Simulation summary

formula, symmetry, case, method, result
CsNaSe, P4₂/mmc, -, HSE, lowest Γ-point phonon frequency excluding acoustic modes (imaginary reported as negative) -74.58 1/cm
BrCl₃CsMgRb, I4mm, +1% biaxial strain in the (001) plane, SCAN+rVV10, energy relative to the unstrained structure 0.783 meV atom⁻¹; mean biaxial stress (tension positive) 0.500 GPa
PtSi₃Sr, I4mm, -, r2SCAN+SOC, ΔH_f -0.69 eV/atom
Ag₂MgSnTe₄, I4̄, +2.4% uniaxial strain along [100], PBE0, calculated minimum direct band gap 1.691 eV
Br₄Cl₂CsLiZr, C2, -, rev-vdW-DF2, cell volume per atom 35.4 Å^3/atom
ordered Zn₀.₅Cd₀.₅P₂, Pc, +4.5% shear strain between [010] and [001], GGA-PBEsol, energy relative to the unstrained structure 4.941 meV atom⁻¹; tangential stress 1.671 GPa
MgPb2SnSe2S2, P2/m, -, r²SCAN, ΔH_f -0.77 eV/atom
O₃SrZr, R3c, on the lattice of CaZrO3, r2SCANh, calculated band gap 5.39 eV